Computed values

1. Ni14PdCu in Amm2: r²SCAN resistivity times mean free path along worst axis 8.72 ×10⁻¹⁶ Ω m², spin polarisation of current 63 %